Computed values

1. lanthanum pentaphosphide (LaP<sub>5</sub>) (P2<sub>1</sub>/m), neutral V<sub>La</sub>, 36-atom cell: GGA-PBEsol theoretical gap between filled and empty levels 0.000 eV
2. Sr3Zr2Nb2O12 (R-3m): SevenNet-l3i5 (machine-learned potential) formation energy -3.0 eV/atom
3. Cd4 O1 S3 (Pm-3m): r²SCAN shear modulus (Hill average) 40.77 GPa, Young's modulus (Hill average) 106.4 GPa, Poisson's ratio (Hill average) 0.304, longitudinal speed of sound in a polycrystal 4.808 km/s, transverse speed of sound in a polycrystal 2.549 km/s, elastic Debye temperature 320.2 K
4. C49 titanium disilicide (001) surface (Cmcm), 5.4 Å film: GGA-PBE surface energy 1.7 J/m2
5. BaSrHfZrO6 (C2/c): HSE theoretical band gap 5.1 eV
6. Cu2Sb-type manganese aluminum germanide (100) surface, 5.8 Å film: GGA-PBE net magnetic moment 0.7 μB/atom
7. Al2 Au1 (I4/mcm), neutral V<sub>Al</sub>, 24-atom cell, Au-rich: PBE+D3 (remark: doubtful: it includes the strain energy of another functional's geometry) formation energy 0.9 eV
8. GaAl3As3Sb (Cm), (010) surface, 4.1 Å film: PBE0@PBE theoretical band gap 3.0 eV
9. S3 Se2 Zn5 (11-20) surface (R3m), 5.9 Å film: RPBE electron affinity 3.2 eV
10. Ge1 Sb2 Sc2 Sn1 Te8 (C222): GGA-PBE volume 32 Å³/atom
11. Hf3 Mo2 N4 Ti3 (C2): r²SCAN density 9.397 g/cm³, mean distance to the nearest neighbour 2.077 Å, lattice constant a 6.018 Å, lattice constant b 8.974 Å, lattice constant c 6.072 Å, β of the conventional cell 92.41 °
12. Cd2 Mg3 O6 Zn1 (Pm): PBE0 theoretical band gap 3.1 eV
13. W2MoSi6 (C222), (001) surface, 19.8 Å film: r²SCAN surface energy 2.1 J/m2
14. Ga2 H2 Sr1 (P-3m1): r²SCAN+D4 density of states within about 0.4 eV of the Fermi level 0.045 states/eV per atom
15. Bi2 In2 Ni3 (001) surface (C2/m), 5.2 Å film: GGA-PBE mean distance to the nearest neighbour 2.577 Å, distance between the film's outermost nuclei 3.202 Å, shortest distance between two atoms 2.488 Å
16. D022 tantalum trialuminide: rev-vdW-DF2 theoretical band gap 0.0 eV; vs experiment: band gap 0 eV (metallic, no gap)